CrLa₂O₆ (No. 15); BEEF-vdW (remark: doubtful: it includes the strain energy of another functional's geometry); formation enthalpy -2.90 eV/atom
Zn₂Ca₂Sr (No. 139); DFT-LDA (remark: doubtful: it includes the strain energy of another functional's geometry); formation enthalpy -0.07 eV/atom
Ba3Ga4Si2 (C2/m); DFT (PBEsol); formation enthalpy -0.51 eV/atom
Ta2WB6 (R-3m); HSE06 hybrid DFT (remark: doubtful: it includes the strain energy of another functional's geometry); formation enthalpy -0.49 eV/atom
In₂ScYN₄ (No. 99); DFT (PBEsol); formation enthalpy -0.86 eV/atom
In₂ZnGeN₄ (No. 121); HSE06 hybrid DFT (remark: doubtful: it includes the strain energy of another functional's geometry); formation enthalpy -0.05 eV/atom
AuTa₅ (No. 65); HSE06 hybrid DFT (remark: doubtful: it includes the strain energy of another functional's geometry); formation enthalpy -0.03 eV/atom
CdPb₄S₅ (No. 71); r2SCAN meta-GGA; formation enthalpy -0.67 eV/atom